Simulation summary

Cu16 Hf1 In7 O32 [C2] was studied in r2SCAN+U (remark: the magnetic order is undecided), where its largest atom-resolved magnetic moment equals 0.62 μB, its saturation magnetisation μ_0M_s equals 0.18 T, its abs(P(E_F)) equals 100 % and its energy by which FM order is favored over the best competing order equals 0.0 meV per magnetic atom. Within r²SCAN, Ni3 Pt4 [I4/mmm] is found to have a magnetization M of 0.6 μB/atom. As2 S1 Se6(310) [C2/m] was studied in r2SCAN+D4, where its surface energy per unit area equals 0.3 J/m². Interstitial F in Nb2RuB2 [P4/mnc] was studied in r²SCAN, where its F binding energy (one added atom) equals -0.96 eV, its ΔV on adding one F atom equals 8.7 Å3 and its net spin moment change of the simulation cell after inserting one fluorine atom equals 0.00 μB. Within HSE06+D3, In2SnTe [I-42d] is found to have a magnetization M of 0.0 μB/atom. Within r²SCAN, B1 Ge2 V5 [I4/mcm] is found to have an average volume per atom of 12 Å^3/atom. Nb6AuIn [P4/mmm] was studied in r²SCAN, where its shear modulus μ equals 54 GPa and its elastic modulus (E) equals 145 GPa. Mn1 O4 Pr1 [P2_1/c] was studied in r2SCAN+rVV10, where its electron DOS mass equals 4.11 m₀, its DOS effective mass m_d* for holes equals 2.18 m₀, its minimum CB to CB+1 separation ΔE_min around the CBM equals 0.00 eV, its lightest principal electron mass equals 1.90 m₀, its maximum directional electron effective mass equals 10.16 m₀ and its energy of the lowest opposite-spin conduction state above the conduction band minimum equals 0.58 eV. Within the study of adsorption in HSE06 (starting from r2SCAN's structures), the (0001) surface of Hf2TiN [P63/mmc] is found to have a HSE06 adsorption energy of O of -4.209 eV. NbCoBe [Imma] was studied in GGA-PBEsol, where its formation enthalpy equals -0.2 eV/atom. Pt2 Sc1 Si1 [Pnma] was studied in r²SCAN, where its K_0 equals 183 GPa. Within r²SCAN, As1 Cu5 Pt6 [C2/m] is found to have a K_0 of 208 GPa. Within r2SCAN+U, Mn2 O8 V3 [Pca2_1] is found to have a ρ_calc of 4.50 g/cm³ and a formation energy ΔE_cp relative to the most competing phases of 38 meV atom⁻¹. Ca24 Fe1 O36 Ru5 [P-3] was studied in r²SCAN (remark: the magnetic order is undecided), where its magnetization M equals 0.0 μB/atom. Within r2SCAN+U, Sn5W8O22 [P63/m] is found to have a calculated minimum direct energy gap of 1.81 eV. Within r²SCAN, Ba1 O7 Si2 Zn2(110) [Cmcm] (remark: about 1.4 eV less on a face of like energy) is found to have an EA (semi-local DFT) of 3.09 eV and an E_vac − E_VBM (semilocal DFT) of 7.11 eV.